Computed values

According to GGA-PBEsol, cesium tetrafluoroaluminate [P4/mbm] (on the lattice of RbAlF4) has an ω_max(Γ) of the simulation cell of 702.8 1/cm.
At the PBEsol+DMFT level, Fe4Pt5Ni [P4/mmm] (at 1.5 GPa) shows a max. long-lived d moment (PM state) of 2.648 μB and a maximum instantaneous local moment of a d shell of 2.861 μB.